According to r²SCAN+rVV10, Zn-substituted wurtzite CaO (4 Zn replacing Ca, 16 formula units) (one quasi-random cell, stress-free) (remark: not checked against measurements; the wurtzite cell's phonons weren't tested) has a ΔE vs. the rock-salt structure of 150.0 meV per formula unit.